Calculated properties

Formula & Symmetry & Case & Method & DOS within ~0.2 eV of EF [states/eV per atom] & Degree of spin polarisation around EF [%] & Largest atomic spin magnetic moment [Bohr magnetons] \\
\hline
rhombohedral CoPtNi5 & R3m & (11-20) slab, t_film = 6.4 Å & LDA & 1.685 & -69.18 & 1.861 \\